DFT results

Crystal; Symmetry; Method; Remark; ΔE_f [eV atom⁻¹]
WMn; Pm-3m; DFT-r2SCAN; doubtful: it includes the strain energy of another functional's geometry; 0.34